the reaction Rh(EtCp)(CO)2* → Rh(cyclo[C(CHCH3)CHCHCHCH])(CO)2* + H* on Rh(111) was studied in rev-vdW-DF2 (remark: this method missed its lab check; it probably has a faster way to split), where its forward activation barrier from the adsorbed reactant equals 0.53 eV and its E_TS − E(gas-phase reactant) equals -2.84 eV.

Within HSE06 on r²SCAN geometries, the β polymorph of Ga2O3 (C2/m) with 9.5×10²⁰ zirconium atoms per cm³ in place of 2.5% of its gallium atoms (neutral dopant in a periodic supercell, site coordinated by 6 O, undoped r2SCAN lattice parameters, without SOC) (remark: not checked against measurements) is found to have a Fermi level position above the conduction band edge of the undoped host in the rigid-band approximation (RBA) at the same electron count of 1.044 eV and a Fermi-level DOS of the undoped crystal in the rigid-band approximation (RBA) at the same electron density n of 1.7e+21 per eV per cm³.

Within ωB97M-V//ωB97X-D3(BJ), the gas-phase dissociation InH(NEt2)⁺ → In(NEt2)⁺ + H (remark: not checked against measurements) is found to have a 0 K dissociation energy of 1.83 eV.

ZrMoGe (Pnma) (r2SCAN-optimized geometry with lattice parameters b < a < c) was studied in LAK, where its ballistic conductance per unit area across the (001) plane equals 0.335 ×10¹⁵ S/m², its ballistic conductance per unit area across the (100) plane equals 0.366 ×10¹⁵ S/m², its ballistic conductance per unit area across the (010) plane equals 0.270 ×10¹⁵ S/m², its ballistic conductance per unit area across the (110) plane equals 0.285 ×10¹⁵ S/m², its ballistic conductance per unit area across the (101) plane equals 0.347 ×10¹⁵ S/m² and its ballistic conductance per unit area across the (011) plane equals 0.275 ×10¹⁵ S/m².

The etch step CCl4(g) → CCl (on 3 Mo) + 3 Cl (each on 3 Mo) (CCl4 breaking its C-Cl bond) on clean Mo(110) surface (surface unit cell of 1.12 nm²) was studied in r²SCAN+rVV10 (remark: not checked against measurements), where its reaction energy relative to the separated reactants equals -9.67 eV.

Within r2SCAN, ruthenium diffusion by exchange with a vacancy in ZrC (Fm-3m) (on the Zr sublattice, in a pair with one Zr vacancy) (remark: this method missed its lab check; a lower resting form isn't counted; a lower path may be missing) is found to have an extrinsic diffusion activation energy (fixed vacancy concentration) of 2.84 eV.

Within RPBE + transition-state theory with r²SCAN vibrations, Al3V (I4/mmm) (stoichiometric compound, Al3Ti-type (D0_22) structure) (remark: the same calculation in r2SCAN missed its lab check on diffusion in compounds; uses lower magnetic states in which it wasn't relaxed; a lower path may exist) is found to have an activation energy for net-transport (non-tracer) diffusion of V along the c axis at 300 °C of 3.77 eV, a lg D of V parallel to c at 100 °C, mass-transport diffusivity rather than tracer diffusivity, D in cm² s⁻¹ of -50.5, a lg D of V parallel to c at 300 °C, mass-transport diffusivity rather than tracer diffusivity, D in cm² s⁻¹ of -32.7 and a lg D of V parallel to c at 400 °C, mass-transport diffusivity rather than tracer diffusivity, D in cm² s⁻¹ of -27.8.

Within scalar-relativistic MP2, an isolated pair of neutral Cs and Re atoms (lowest electronic state found, relative to the separate atoms) (remark: not checked against measurements; lacks spin-orbit coupling, which matters here) is found to have a pair potential V(r) at r = 1.2 Å of 141.5 eV, a pair potential V(r) at r = 1.3 Å of 93.50 eV, a pair potential V(r) at r = 1.4 Å of 61.87 eV, a pair potential V(r) at r = 1.5 Å of 41.21 eV, a pair potential V(r) at r = 1.6 Å of 27.28 eV and a pair potential V(r) at r = 1.8 Å of 11.50 eV.

the gas-phase dissociation InHEt2 → InEt2 + H was studied in r²SCAN-D4//ωB97X-D3(BJ) (remark: not checked against measurements), where its bond dissociation energy at 0 K equals 2.84 eV.

Ru(EtCp)2 adsorbed on hydroxylated bixbyite Y2O3(111), with 3.1 bridging OH per nm² (coverage 0.52 × 10¹⁴ cm⁻², molecular state) was studied in HSE06-D3//r²SCAN+rVV10 (remark: not checked against measurements), where its energy of adsorption, negative when adsorption is favorable equals -1.42 eV.

the polar Pca2₁ phase of Hf0.5Zr0.5O2 with 6.25 cat.% Gd and compensating vacancies on 1.56% of O sites (fully relaxed, one Hf15Zr15Gd2O63 SQS, uniform shift-across (SA) switching path through Pbcm, O passing through the cation planes) was studied in LDA (remark: the same calculation in r2SCAN+rVV10 missed its lab check; real films switch at far lower fields), where its intrinsic coercive field from the maximum slope of the switching path, forward equals 17.8 MV/cm and its intrinsic E_c from the steepest slope of the path (backward) equals 16.6 MV/cm.

Within RPBE-D3//r²SCAN+rVV10, HfCl4 adsorbed on the α-cristobalite SiO2 (101) surface with 2.4 OSiMe3 nm⁻² and 2.4 OH nm⁻² (coverage 0.61 × 10¹⁴ cm⁻², molecular state) (remark: not checked against measurements; distant slab atoms move, so it may depend on the cell's size; one of several forms of this termination) is found to have an energy of adsorption, negative when adsorption is favorable of -0.59 eV.

Within harmonic free energies on r²SCAN+rVV10//rev-vdW-DF2, NH3-covered Al-terminated RuAl(100) (1.07 nm² surface supercell) (remark: not checked against measurements; rough, and ignores reactions) is found to have a θ_eq(200 °C, 10 Pa NH3) of 0.0 per nm², a θ_eq(300 °C, 10 Pa NH3) of 0.0 per nm² and a θ_eq(400 °C, 10 Pa NH3) of 0.0 per nm².

gaseous NiBr2⁻ (doublet, anion of: nickel dibromide) was studied in ωB97X-D3(BJ), where its Hirshfeld charge of the nickel atom equals -0.09 e, its Hirshfeld charge on each Br atom equals -0.46 e, its Hirshfeld spin population on the Ni atom equals 0.96 and its Hirshfeld spin population on each Br atom equals 0.02.

the gas-phase ion-pair formation e⁻ + Co(CO)(NO)(NCMe) → Co(CO)(NO)⁻ + MeCN⁺ + e⁻ (NCMe: acetonitrile) was studied in B2GP-PLYP-D3(BJ)//ωB97X-D3(BJ) (remark: not checked against measurements), where its 0 K thermochemical limit for the reaction equals 11.94 eV.

Within DD-PBE0 on HSE06 geometries, a pair made of a silicon vacancy defect and an oxygen vacancy defect (VSi–VO) in HfSiO4 (I41/amd) (charge -3, spin 1/2, about Cs symmetry, nucleus: O with 2 Hf at 1.92 to 1.98 Å, 4.51 Å from the atom with the most spin) is found to have an isotropic ¹⁷O hyperfine constant A_iso of -5.16 MHz, an anisotropic ¹⁷O hyperfine coupling constant b (A∥ = a + 2b) of -2.72 MHz, a C_Q(¹⁷O) of 1.62 MHz and a net unpaired spin inside the atomic Voronoi polyhedron of 0.037 electrons.